First-principles data

Crystal	System	Theory	Remark	Result
decomposition of the SiN adsorbate to N and Si adatoms on aluminum-terminated RuAl(100)	-	harmonic transition-state theory on rev-vdW-DF2	this method missed its lab check on barriers	log10 of the forward rate coefficient in s⁻¹ at 200 °C -0.7; log10 of the forward rate coefficient in s⁻¹ at 300 °C 1.7; log10 of the forward rate coefficient in s⁻¹ at 400 °C 3.4; log10(k_rev/s⁻¹) at 300 °C, per site at unit coverages 3.3
the reaction Al(C2H5)* + H* → Al* + C2H6* on Al/Ir-terminated IrAl(110)	-	harmonic transition-state theory on RPBE//rev-vdW-DF2	-	log10 of the site-normalized forward rate constant in s⁻¹ at unit coverages, 200 °C -8.4; log10 of the site-normalized forward rate constant in s⁻¹ at unit coverages, 300 °C -4.8; log10 of the site-normalized forward rate constant in s⁻¹ at unit coverages, 400 °C -2.3; log10(k_rev/s⁻¹) at 300 °C, per site at unit coverages 2.8
the reaction CH2C(CH2)NC* → CH2CCH2* + CN* on Ni/Si-terminated NiSi(111)	-	harmonic transition-state theory on r2SCAN+rVV10//rev-vdW-DF2	the same calculation in rev-vdW-DF2 missed its lab check on barriers	log10 of the forward rate coefficient in s⁻¹ at 200 °C 4.7; log10 of the forward rate coefficient in s⁻¹ at 300 °C 6.3; log10 of the forward rate coefficient in s⁻¹ at 400 °C 7.5; log10(k_rev/s⁻¹) at 300 °C, per site at unit coverages 1.7
the reaction CHCCCHCC* → CCCHCC* + CH* on Ru(10-11)	-	harmonic transition-state theory on RPBE//rev-vdW-DF2	no saddle, as the path falls straight to the products	log10 of the forward rate coefficient in s⁻¹ at 200 °C 1.9; log10 of the forward rate coefficient in s⁻¹ at 300 °C 3.8; log10 of the forward rate coefficient in s⁻¹ at 400 °C 5.2; log10(k_rev/s⁻¹) at 300 °C, per site at unit coverages -1.0
the reaction CH3C(CH)NH* → CH3C(CH)N* + H* on Si-terminated CoSi2(111)	-	harmonic transition-state theory on rev-vdW-DF2	this method missed its lab check on barriers	log10 of the forward rate coefficient in s⁻¹ at 200 °C 2.0; log10 of the forward rate coefficient in s⁻¹ at 300 °C 3.9; log10 of the forward rate coefficient in s⁻¹ at 400 °C 5.3; log10(k_rev/s⁻¹) at 300 °C, per site at unit coverages 5.6
bond-breaking step that turns adsorbed CHNH₂ into adsorbed CNH₂ plus hydrogen adatom on Al/Ni-terminated NiAl(110)	-	harmonic transition-state theory on optB88-vdW//rev-vdW-DF2	the same calculation in rev-vdW-DF2 missed its lab check on barriers	log10 of the forward rate coefficient in s⁻¹ at 200 °C 4.4; log10 of the forward rate coefficient in s⁻¹ at 300 °C 6.2; log10 of the forward rate coefficient in s⁻¹ at 400 °C 7.4; log10(k_rev/s⁻¹) at 300 °C, per site at unit coverages 6.2
step in which adsorbed CoHCl and adsorbed H react to give adsorbed CoCl and adsorbed H₂ on Co(0001)	-	harmonic transition-state theory on optB88-vdW//rev-vdW-DF2	the same calculation in rev-vdW-DF2 missed its lab check on barriers; only an estimate, as no saddle converged	log10 of the site-normalized forward rate constant in s⁻¹ at unit coverages, 200 °C 3.4; log10 of the site-normalized forward rate constant in s⁻¹ at unit coverages, 300 °C 5.3; log10 of the site-normalized forward rate constant in s⁻¹ at unit coverages, 400 °C 6.7; log10(k_rev/s⁻¹) at 300 °C, per site at unit coverages 10.9
dissociation of adsorbed CHCHCHCH into CHCHCHC* and H* on Si-terminated t-MoSi₂(112) (tetragonal)	-	harmonic transition-state theory on rev-vdW-DF2	this method missed its lab check on barriers	log10 of the forward rate coefficient in s⁻¹ at 200 °C 5.6; log10 of the forward rate coefficient in s⁻¹ at 300 °C 7.0; log10 of the forward rate coefficient in s⁻¹ at 400 °C 7.9; log10(k_rev/s⁻¹) at 300 °C, per site at unit coverages 3.4
fragmentation of surface-bound SiIN(C(CH₃)(NCH₃))(CH₃) into SiI and N,N'-dimethylacetamidinate (Me-amd) adsorbates on MnP-type RhSi(011) with silicon termination (lattice constants b < a < c)	Me-amd: N,N'-dimethylacetamidinate	harmonic transition-state theory on r2SCAN+rVV10//rev-vdW-DF2	the same calculation in rev-vdW-DF2 missed its lab check on barriers	log10 of the forward rate coefficient in s⁻¹ at 200 °C 5.3; log10 of the forward rate coefficient in s⁻¹ at 300 °C 6.7; log10 of the forward rate coefficient in s⁻¹ at 400 °C 7.6
the reaction MoOF* → MoO* + F* on Mo(321)	-	harmonic transition-state theory on r2SCAN+rVV10//rev-vdW-DF2	the same calculation in rev-vdW-DF2 missed its lab check on barriers	log10 of the forward rate coefficient in s⁻¹ at 200 °C 8.3; log10 of the forward rate coefficient in s⁻¹ at 300 °C 9.1; log10 of the forward rate coefficient in s⁻¹ at 400 °C 9.6; log10(k_rev/s⁻¹) at 300 °C, per site at unit coverages 3.8
MoOI_ads → MoO_ads + I_ads on silicon-terminated Mo₃Si(110)	-	harmonic transition-state theory on optB88-vdW//rev-vdW-DF2	the same calculation in rev-vdW-DF2 missed its lab check on barriers	log10 of the forward rate coefficient in s⁻¹ at 200 °C 6.3; log10 of the forward rate coefficient in s⁻¹ at 300 °C 7.4; log10 of the forward rate coefficient in s⁻¹ at 400 °C 8.1; log10(k_rev/s⁻¹) at 300 °C, per site at unit coverages 12.2
cleavage of adsorbed IrO(hfac) into surface-bound IrO and hexafluoroacetylacetonate fragments on Ir(111)	hfac: hexafluoroacetylacetonate	harmonic transition-state theory on rev-vdW-DF2	this method missed its lab check on barriers	log10 of the forward rate coefficient in s⁻¹ at 200 °C 8.9; log10 of the forward rate coefficient in s⁻¹ at 300 °C 9.8; log10 of the forward rate coefficient in s⁻¹ at 400 °C 10.5; log10(k_rev/s⁻¹) at 300 °C, per site at unit coverages 4.0